| formula | symmetry | functional | volume [Å³/atom] |
|---|---|---|---|
| Fe1 Ga1 Se8 V3 | R3m | r²SCAN | 21 |